Computed values

[r²SCAN+rVV10] Sc3SnO [P4/mbm, #127]: mass density = 5.12 g/cc, signed distance to the hull of all other phases (positive above) = 51 meV atom⁻¹, atomization energy per atom = 5.45 eV atom⁻¹, total density of states (TDOS) at EF = 0.62 per eV per atom
[optB86b-vdW] MoPd4 [R-3m, #166]: mass density = 11.58 g/cc, signed distance to the hull of all other phases (positive above) = 74 meV atom⁻¹, total density of states (TDOS) at EF = 1.27 per eV per atom
[DFT-r2SCAN] BaZnGeSe4 [Ama2, #40]: mass density = 4.78 g/cc, signed distance to the hull of all other phases (positive above) = -8 meV atom⁻¹, atomization energy per atom = 3.62 eV atom⁻¹; vs observed: density = 4.897 g/cm³ (orthorhombic, from X-ray cell)
[r²SCAN+rVV10] In2Sb2Se5 [P-3m1, #164]: mass density = 6.13 g/cc, signed distance to the hull of all other phases (positive above) = 97 meV atom⁻¹, atomization energy per atom = 3.10 eV atom⁻¹, total density of states (TDOS) at EF = 0.22 per eV per atom